First-principles data

With PBEsol (partly with r2SCAN force constants) + T-matrix, we obtain for the F interstitial (F(i)) in boron nitride (BN) in F-43m, no. 216 (q = +1) (remark: not checked against measurements; the defect's scattering is probably a little low; a charged defect's resonance can depend on the cell's size; from a small supercell, whose images affect the defect strongly) a lowest resonant phonon-scattering frequency (sharp or broad, from the scattering phase shifts) of 4.4 THz. With PBEsol (partly with r2SCAN force constants) + T-matrix, we obtain for Mn on In's site in zinc-blende InP in F-43m (charge -1, 5 unpaired electrons) (remark: not checked against measurements; the defect's scattering is probably a little low; a charged defect's resonance can depend on the cell's size; leaves out scattering by the defect's spin or reorientation; the change in the bonds probably reaches beyond the atoms calculated) a lowest resonant phonon-scattering frequency (sharp or broad, from the scattering phase shifts) of 2.7 THz. With r2SCAN + T-matrix, we obtain for substitutional Fe on the Si site (FeSi) in 3C-carborundum in F-43m, no. 216 (charge state +1, 1 unpaired electron) (remark: not checked against measurements; the defect's scattering is probably a little low; a charged defect's resonance can depend on the cell's size; leaves out scattering by the defect's spin or reorientation) a lowest resonant phonon-scattering frequency (sharp or broad, from the scattering phase shifts) of 6.5 THz. With r2SCAN + T-matrix, we obtain for F on N's site in wurtzite InN in P63mc (charge +2) (remark: not checked against measurements; the defect's scattering is probably a little low; a charged defect's resonance can depend on the cell's size) a lowest resonant phonon-scattering frequency (sharp or broad, from the scattering phase shifts) of 2.3 THz.